First-principles data

Cu3Sr (No. 194)
functional: PBEsol
DOS near EF (about ±0.2 eV): 0.415 states/eV per atom

Zr6C5O (No. 12)
functional: LDA
remark: doubtful: it includes the strain energy of another functional's geometry
ΔHf: -1.33 eV atom⁻¹

Li4S3OH4 (No. 6)
functional: HSE06
ΔHf: -1.01 eV atom⁻¹

Ag3AsS4 (No. 31), substitutional selenium impurity at the sulfur site (site 1 of 3), 1 in 16
functional: r2SCAN
calculated largest gap near EF: 0.798 eV
calculated HOMO-LUMO energy gap ΔEHL: 0.798 eV

Al2Nb7HfC6 (No. 156)
functional: HSE06
DOS near EF (about ±0.4 eV): 0.191 states/eV per atom

TlPO4 (No. 63), substitutional indium impurity at the thallium site, 1 in 6
functional: r2SCAN+D3(BJ)-ATM+SOC
remark: doubtful: it includes the strain energy of another functional's geometry
substitution energy: -3.06 eV

thortveitite-type Sc2Ge2O7, substitutional selenium impurity at the oxygen site (site 2 of 3), 1 in 21
functional: HSE06
calculated largest gap near EF: 4.718 eV
calculated HOMO-LUMO energy gap ΔEHL: 4.718 eV

TiWSiGe3 (No. 5), neutral germanium-site vacancy (next to 7 Ge, 2 Si, 2 Ti and 3 W), 36-atom cell, from the pure elements
functional: r2SCAN
formation energy E_f: 0.59 eV

SnPd5 (No. 67), (110) face, 9.1 Å film
functional: PBEsol
electron work function: 5.07 eV

CoBaS2O8 (No. 148)
functional: Hartree-Fock
highest spin magnetic moment among all atomic sites: 2.861 μB

Au2AgCsSe2 (No. 12), neutral gold on the silver site, 36-atom cell
functional: vdW-DF
calculated largest gap near EF: 1.909 eV
calculated HOMO-LUMO energy gap ΔEHL: 1.909 eV

CdHg4Se2S3 (C2)
functional: Stillinger-Weber (force field)
incompressibility: 61 GPa